Formula	Case	Functional	Remark	Log10 of the uptake rate on Mo(110) over that on SiO2 (150 °C)	Log10 of the uptake rate on Mo(110) over that on SiO2 (250 °C)	Log10 of the uptake rate on Mo(110) over that on SiO2 (350 °C)
bare Mo(110) versus amorphous SiO2 with 4.1 OH per nm²	initial uptake of tetrakis(dimethylamido)titanium with no inhibitor, precursor at 10 Pa	transition-state theory on optB88-vdW//r2SCAN+rVV10 (no better than guessing on published processes)	r2SCAN+rVV10 missed its lab check on sticking probabilities; first steps on ideal surfaces, not a film's selectivity; one patch of a glass that a learned potential made; the slab has a lower form; this approach missed its lab check on selectivity; uptake on Mo(110) may be too high; uptake on SiO2 may be too high	0.0	0.0	0.0